DFT results

C₁₈H₁₄N₂O₆ (P1̄, No. 2) by r2SCAN+rVV10 -> first-neighbor distance r(C–H) 1.08 angstrom, first-neighbor distance r(C–O) 1.21 angstrom, first-neighbor distance r(O–N) 1.23 angstrom, first-neighbor distance r(C–N) 1.29 angstrom, dNN(C–C) 1.35 angstrom
Ba₇In₁₃ (P3̄m1, No. 164) by DFT-r2SCAN -> number of electrons in occupied 5p states per Ba atom 6.0, centre of gravity of the occupied Ba 5p states with respect to the Fermi energy -14.21 eV, number of electrons in occupied 5s states per In atom 1.3, centre of gravity of the occupied In 5s states with respect to the Fermi energy -5.17 eV, number of electrons in occupied 5p states per In atom 2.4, centre of gravity of the occupied In 5p states with respect to the Fermi energy -2.25 eV
AgCd₂O₆Pa (C2/m, No. 12) by DFT-r2SCAN -> hole effective mass at 8° from the normal to the bc plane 1.5 m_0, hole effective mass along b 3.2 m_0, hole mass 8° off the c-axis 4.7 m_0
PdPtF6 (R-3) by DFT-r2SCAN -> mh* (ab plane) 3.7 m_0, mh* (∥ c) 3.2 m_0
KTlBi (C2/m) by DFT-HSE06 -> theoretical VBM–CBM gap 0.0 eV
TiVSnC (P-3m1) by DFT-r2SCAN -> unscreened plasma energy of the conduction electrons 4.04 eV, minimum Drude plasma frequency over polarization directions 2.07 eV, lowest bulk plasmon energy 16.84 eV, solar absorptance at zero transmittance 45 %, visible light transmission (VLT) through a 10 nm film 28 %, hyperbolic bandwidth 0.00 eV
BiI₂PSr₄ (P2/m, No. 10) by r2SCAN+rVV10 -> number of electrons in occupied 6s states per Bi atom 1.8, band center ε_6s − E_VBM of occupied Bi states -9.55 eV, number of electrons in occupied 6p states per Bi atom 5.0, band center ε_6p − E_VBM of occupied Bi states -0.87 eV, number of electrons in occupied 3p states per P atom 5.0, band center ε_3p − E_VBM of occupied P states -1.25 eV
Ca₂IrPd₃Si₄ (P4̄m2, No. 115) by DFT-r2SCAN -> lightness in the CIE L*a*b* color space 82, a* value -4, CIE 1976 b* coordinate 10, C* (CIELAB color) 11
UMn2Si2 (I4/mmm) by DFT-r2SCAN -> number of electrons in occupied 3p states per Si atom 3.0, centre of gravity of the occupied Si 3p states with respect to the Fermi energy -3.25 eV
Al₃CrRu₄ (P4/mmm, No. 123) by DFT-r2SCAN -> mean-field critical temperature 455 K, Weiss constant θ 452 K, magnon bandwidth 285 meV
C₁₂H₁₃Cl₃O (P2₁, No. 4) by r2SCAN+rVV10 -> number of electrons in occupied 3p states per Cl atom 5.1, band center ε_3p − E_VBM of occupied Cl states -1.96 eV
CaPa(PO4)2 (P-1) by DFT-r2SCAN -> spontaneous magnetization 0.082 T
Ge₄STe₃ (P2/c, No. 13) by r2SCAN+rVV10 shifted to the HSE06 gap -> refractive index at 589 nm for light polarized at 29° to a 3.89, refractive index (589 nm, 49° from c) 4.21, b-axis refractive index at 589 nm 4.71
GeMgO₆Y₂ (R3̄, No. 148) by DFT-r2SCAN -> average Bader volume of Y 12.5 Å³, average Bader volume of Mg 4.3 Å³, average Bader volume of Ge 5.8 Å³, average Bader volume of O 12.4 Å³
KBaFeF6 (P312) by r2SCAN+U -> number of electrons in occupied 3p states per K atom 6.0, band center ε_3p − E_VBM of occupied K states -9.76 eV, number of electrons in occupied 5p states per Ba atom 5.9, band center ε_5p − E_VBM of occupied Ba states -9.23 eV, number of electrons in occupied 3d states per Fe atom 5.5, band center ε_3d − E_VBM of occupied Fe states -4.82 eV
Cs₂CmF₆ (P3̄m1, No. 164) by DFT-HSE06 -> theoretical VBM–CBM gap 2.5 eV
NiPt₅ (Cmmm, No. 65) by DFT-r2SCAN -> magnitude of the Ni spin magnetic moment with spin-orbit coupling 1.05 μ_B, magnitude of the Pt spin magnetic moment with spin-orbit coupling 0.19 μ_B, total ms (with SOC) 1.91 μB per formula unit
Cl₈CsMn₂Pu (R3̄, No. 148) by DFT-HSE06 -> maximum magnitude of the atomic-sphere moment μ(Pu) 4.72 μ_B, maximum magnitude of the atomic-sphere moment μ(Mn) 4.28 μ_B
Y2RhIn8 (P4/mmm) by DFT-r2SCAN -> Y 4d partial density of states at the Fermi level per eV per Y atom 0.46, Rh 4d partial density of states at the Fermi level per eV per Rh atom 0.39, In 5s partial density of states at the Fermi level per eV per In atom 0.084, In 5p partial density of states at the Fermi level per eV per In atom 0.23
Li5PuSe4 (Immm) by DFT-r2SCAN -> magnitude of the Pu spin magnetic moment with spin-orbit coupling 4.61 μ_B
PdTi₂V₂ (I4/mmm, No. 139) by DFT-r2SCAN -> Ti 3d partial density of states at the Fermi level per eV per Ti atom 0.77, V 3d partial density of states at the Fermi level per eV per V atom 1.08, Pd 4d partial density of states at the Fermi level per eV per Pd atom 0.16
Al₅BaMg₇ (Imm2, No. 44) by DFT-r2SCAN -> real part of the dielectric function at 633 nm -23, imaginary relative permittivity (2nk) at 633 nm 23
Sr6PtAg2 (P21/c) by DFT-r2SCAN -> ρλ along the worst axis 51.8 ×10⁻¹⁶ Ω m²
FeMn (P4/mmm, No. 123) by DFT-r2SCAN -> total magnetic moment per atom 1.2 μB/atom